Crystal & Space group & Case & Theory & Remark & Result \\
\hline
Fe2Co2N & P4/mmm & -0.8% biaxial strain in the (001) plane & GGA-PBE & - & DOS near E$_{F}$ (about ±0.2 eV) 0.886 states/eV per atom; near-E$_{F}$ spin polarization -52.36 %; maximum site-projected spin moment 2.167 μB; E$_{strain}$ 1.675 meV per atom; mean in-plane stress σ$_{∥}$ (positive = tensile) -3.230 GPa \\
hexagonal TiCu & P$\bar{6}$m2 & - & GGA-PBEsol & - & DOS near E$_{F}$ (about ±0.2 eV) 1.078 states/eV per atom; average electron speed at the Fermi level 2.862 10⁵ m/s \\
hexagonal Co$_{2}$Au & P6$_{3}$/mmc & at 6 GPa & DFT-LDA & - & DOS near E$_{F}$ (about ±0.2 eV) 1.633 states/eV per atom; near-E$_{F}$ spin polarization -79.38 %; maximum site-projected spin moment 1.774 μB \\
tetragonal SrCaCu$_{2}$O$_{4}$ & P4/mmm & -0.5% biaxial strain in the (001) plane & PW91 & - & DOS near E$_{F}$ (about ±0.2 eV) 0.175 states/eV per atom \\
tetragonal TaCu$_{2}$Al & P4mm & - & r²SCAN & - & DOS near E$_{F}$ (about ±0.2 eV) 0.370 states/eV per atom; average electron speed at the Fermi level 6.014 10⁵ m/s \\
tetragonal MoGeSi & I4mm & -1.2% biaxial strain in the (110) plane & DFT-LDA & doubtful & DOS near E$_{F}$ (about ±0.2 eV) 0.114 states/eV per atom \\
L12 PtNi$_{3}$ & Pm$\bar{3}$m & at 8 GPa & r²SCAN & - & DOS near E$_{F}$ (about ±0.2 eV) 1.150 states/eV per atom; near-E$_{F}$ spin polarization -78.00 %; maximum site-projected spin moment 0.863 μB \\
rhombohedral Hf$_{2}$Si$_{3}$C$_{5}$ & R3m & - & DFT-LDA & - & DOS near E$_{F}$ (about ±0.2 eV) 0.275 states/eV per atom \\
hcp cesium & - & - & GGA-PBE & - & DOS near E$_{F}$ (about ±0.2 eV) 1.251 states/eV per atom; average electron speed at the Fermi level 5.292 10⁵ m/s \\
BaSrNb2O6 & R-3m & on the lattice of BaSrTi2O6 & DFT-LDA & - & DOS near E$_{F}$ (about ±0.2 eV) 0.212 states/eV per atom \\
NiPdGe2 & Pmn21 & -3% biaxial strain in the (001) plane & r2SCAN+rVV10 & - & DOS near E$_{F}$ (about ±0.2 eV) 0.330 states/eV per atom \\
hexagonal PbSi & P6$_{3}$mc & - & r²SCAN & doubtful & DOS near E$_{F}$ (about ±0.2 eV) 0.043 states/eV per atom \\
Ni3Ag3Al2 & Pmm2 & -2% biaxial strain in the (001) plane & GGA-PBEsol & - & DOS near E$_{F}$ (about ±0.2 eV) 0.528 states/eV per atom \\
trigonal VMoN$_{2}$ & P$\bar{3}$m1 & - & DFT-LDA & - & DOS near E$_{F}$ (about ±0.2 eV) 0.468 states/eV per atom; average electron speed at the Fermi level 4.975 10⁵ m/s \\
cubic LaIn$_{3}$ & Pm$\bar{3}$m & - & rSCAN & - & DOS near E$_{F}$ (about ±0.2 eV) 0.499 states/eV per atom \\
orthorhombic NbTaTi$_{2}$Si$_{4}$ & Pmm2 & - & r²SCAN & - & DOS near E$_{F}$ (about ±0.2 eV) 0.468 states/eV per atom \\
rhombohedral LiBiSe$_{3}$ & R$\bar{3}$c & - & GGA-PBE & - & DOS near E$_{F}$ (about ±0.2 eV) 0.604 states/eV per atom \\
orthorhombic Fe$_{3}$Ni$_{5}$ & Pmm2 & -1% biaxial strain in the (001) plane & GGA-PBE & - & DOS near E$_{F}$ (about ±0.2 eV) 0.969 states/eV per atom; near-E$_{F}$ spin polarization -63.79 %; maximum site-projected spin moment 2.647 μB; E$_{strain}$ 2.614 meV per atom; mean in-plane stress σ$_{∥}$ (positive = tensile) -3.531 GPa \\
orthorhombic cobalt monoboride & Pnma & at 2.5 GPa & GGA-PBEsol & doubtful & DOS near E$_{F}$ (about ±0.2 eV) 0.186 states/eV per atom \\
CaHg2Sb2 & I4/mmm & at 4 GPa & r²SCAN & - & DOS near E$_{F}$ (about ±0.2 eV) 0.439 states/eV per atom \\
cubic Fe$_{3}$AlSi & Pm$\bar{3}$m & - & DFT-LDA & doubtful & DOS near E$_{F}$ (about ±0.2 eV) 0.994 states/eV per atom; near-E$_{F}$ spin polarization -17.96 % \\
monoclinic W$_{7}$Co & C2/m & on the lattice of W7Mo & GGA-PBEsol & - & DOS near E$_{F}$ (about ±0.2 eV) 0.696 states/eV per atom; near-E$_{F}$ spin polarization -16.47 %; maximum site-projected spin moment 1.515 μB \\
orthorhombic YHf$_{2}$Zr & Pmm2 & +1.2% uniaxial strain along [001] & PW91 & - & DOS near E$_{F}$ (about ±0.2 eV) 0.832 states/eV per atom; average electron speed at the Fermi level 2.812 10⁵ m/s \\
orthorhombic Sn$_{3}$GePb$_{2}$ & Imm2 & - & r²SCAN & - & DOS near E$_{F}$ (about ±0.2 eV) 0.157 states/eV per atom \\
CdCoS2 & R3m & - & r²SCAN & - & DOS near E$_{F}$ (about ±0.2 eV) 0.242 states/eV per atom; average electron speed at the Fermi level 2.084 10⁵ m/s; near-E$_{F}$ spin polarization -24.37 %; maximum site-projected spin moment 2.378 μB \\
monoclinic TaNi$_{3}$GeSi$_{3}$ & Pm & +0.75% biaxial strain in the (001) plane & revTPSS & - & DOS near E$_{F}$ (about ±0.2 eV) 0.413 states/eV per atom; E$_{strain}$ 0.616 meV per atom; mean in-plane stress σ$_{∥}$ (positive = tensile) 1.677 GPa \\
hexagonal WReS$_{4}$ & P$\bar{6}$m2 & - & PBE+D3(BJ) & - & DOS near E$_{F}$ (about ±0.2 eV) 0.588 states/eV per atom \\
YSmCuO4 & I4mm & - & GGA-PBE & - & DOS near E$_{F}$ (about ±0.2 eV) 0.761 states/eV per atom; near-E$_{F}$ spin polarization 87.66 %; maximum site-projected spin moment 4.925 μB \\
cubic ScTiIr$_{4}$ & F$\bar{4}$3m & - & revPBE & - & DOS near E$_{F}$ (about ±0.2 eV) 0.817 states/eV per atom \\
tetragonal BaMoO$_{2}$S & P4/mmm & - & WC & - & DOS near E$_{F}$ (about ±0.2 eV) 0.450 states/eV per atom \\
half-Heusler MgAuSn & - & -1.2% uniaxial strain along [110] & PBE+D3 & - & DOS near E$_{F}$ (about ±0.2 eV) 0.330 states/eV per atom; average electron speed at the Fermi level 10.39 10⁵ m/s; E$_{strain}$ 0.975 meV per atom; axial stress under uniaxial loading (tensile positive) -1.072 GPa \\
trigonal SbBP$_{2}$ & P$\bar{3}$m1 & - & r2SCAN+rVV10 & - & DOS near E$_{F}$ (about ±0.2 eV) 0.195 states/eV per atom \\